DFT results

Task: estimate the HSE06@PBE result for monoclinic tin magnesium oxide SnMgO₂ (P2₁/m, monoclinic).
Answer: theoretical bandgap 2.61 eV

Q: What does BLYP give for TiMo2N3 (P63/mmc)?
A: The theoretical bandgap is 0.00 eV.

Task: estimate the r2SCAN result for rhombohedral Al3 As3 P2 Sb2 (R3m, rhombohedral).
Answer: theoretical bandgap 0.00 eV

Task: estimate the r2SCAN result for monoclinic Al1 As2 B1 (C2/m, monoclinic).
Answer: theoretical bandgap 0.00 eV

Task: estimate the GW (G0W0@PBE) result for zinc-blende BP (F-43m).
Answer: theoretical bandgap 1.92 eV
As measured, it has a band gap of 2.0 eV (298 K).

Task: estimate the HSEsol result for a sheet of Sn2Ge2SSe3.
Answer: theoretical bandgap 1.32 eV

Q: What does GLLB-SC give for rhombohedral scandium indium gallium selenide Sc₂InGaSe₆ (R3, rhombohedral) ((0001) in-plane biaxial strain of +1%)?
A: The theoretical bandgap is 1.70 eV.

Task: estimate the WC result for PbCdS2 (P3m1) (at 2 GPa).
Answer: theoretical bandgap 1.03 eV

Q: What does PBEsol give for cubic cadmium zinc gallium oxide CdZnGa₄O₈ (F4̄3m, cubic) ((110) in-plane biaxial strain of -2.4%)?
A: The theoretical bandgap is 1.98 eV.

Task: estimate the PBE result for AlInO3 (P63/mmc).
Answer: theoretical bandgap 2.16 eV

Q: What does r2SCAN+D3(BJ) give for MgZnO2 (P-6m2) (-2.25% biaxial strain in the (10-10) plane, other dimensions held)?
A: The theoretical bandgap is 1.88 eV.
In experiments on Mg0.5Zn0.5O (alloy), the band gap is 4.5 eV (film, metastable solid solution).

Q: What does LDA (VWN) give for trigonal Al2 N1 P1 (P3̄m1, trigonal)?
A: The theoretical bandgap is 0.00 eV.

Task: estimate the rSCAN result for a freestanding sheet of Nb1 S2 Se2 Sn1.
Answer: theoretical bandgap 0.00 eV

Q: What does PBE give for willemite-II Si₃N₄ (at 20 GPa)?
A: The theoretical bandgap is 4.18 eV.
When Si3N4 (amorphous) at ambient pressure is measured, the band gap is 5.0 eV (298 K).

Q: What does rSCAN give for cubic AuSn₂ intermetallic (Fm3̄m, cubic)?
A: The theoretical bandgap is 0.00 eV.
In experiments on AuSn2 (Pbca), the band gap is 0 eV (a metal, no gap).

Task: estimate the LAK result for orthorhombic Mn₂FePd₃ intermetallic (Cmmm, orthorhombic) (shear strain of +5.4% between the [100] and [001] directions).
Answer: theoretical bandgap 0.00 eV